Y2ScInN4 (space group R-3m)
functional: r²SCAN+SOC
mean electron mass: 0.42 electron masses

SnO (space group Pmn2_1), free-standing 2D crystal, number of layers: 2
functional: revTPSS
electron affinity: 3.24 eV
measured: SnO (P4/nmm): electron affinity 3.8 eV (printed film about 4 nm thick, UPS)